Simulation summary

- Ga$_{4}$AlSb$_{5}$ [R3m], hydrogen in an interstitial position: HSE06 transition level above valence band (+1/-1) 0.44 eV, transition level below conduction band (+1/-1) 0.53 eV
- BaS$_{3}$ [P2$_{1}$2$_{1}$2], sulfur monovacancy, site 4c at 0.19 0.21 0.59: r2SCAN+rVV10 with HSE06 band edges (remark: The perfect crystal gains by a distortion that a defect or a carrier set off in another calculation, so it is probably unstable at 0 K, and these numbers are for the undistorted form) transition level above valence band (0/-2) 1.52 eV, transition level below conduction band (0/-2) 0.46 eV
- Zn2TeSe [R3m], Se vacancy: HSE06 transition level above valence band (+2/0) 0.72 eV, transition level below conduction band (+2/0) 0.82 eV
- RbAuBr4 [P21/c], Br vacancy, site 4e at 0.46 0.7 0.33: DD-RSH-CAM transition level above valence band (+1/0) 1.33 eV, transition level below conduction band (+1/0) 2.08 eV, transition level above valence band (0/-1) 2.87 eV, transition level below conduction band (0/-1) 0.55 eV